Simulation summary

crystal	space group	case	method	result
V8Au	I4/mmm	(101) surface, 5.8 Å film	PBEsol	electronic density of states near the Fermi level (within about 0.2 eV) 1.653 states/eV per atom
Ba3In2Ge2	Immm	(100) surface, 6.7 Å film	WC	electronic density of states near the Fermi level (within about 0.2 eV) 0.676 states/eV per atom
RuNiSi	Pnma	(001) surface, 10.4 Å film	v2-sregTM	electronic density of states near the Fermi level (within about 0.2 eV) 0.935 states/eV per atom
Y4N3	I4/mmm	(100) surface, 12.2 Å film	PBEsol	electronic density of states near the Fermi level (within about 0.2 eV) 0.322 states/eV per atom
Ta4AuSiC2	P-6m2	(11-20) surface, 6.3 Å film	PBEsol	electronic density of states near the Fermi level (within about 0.2 eV) 0.502 states/eV per atom
Ru3PtGa4	R-3m	-	PBEsol	electronic density of states near the Fermi level (within about 0.2 eV) 0.321 states/eV per atom; shear modulus (VRH average) 100.3 GPa; E_VRH 261.7 GPa; elastic constant C11 357.5 GPa; elastic constant C12 158.6 GPa; elastic constant C13 154.4 GPa
Hf2Nb3TiC6	C2/m	(100) surface plane, 4.8 Å thick film	vdW-DF-C09	electronic density of states near the Fermi level (within about 0.2 eV) 0.555 states/eV per atom
Au4Zn	R-3m	(10-11) surface plane, 10.0 Å thick film	PBEsol	electronic density of states near the Fermi level (within about 0.2 eV) 0.314 states/eV per atom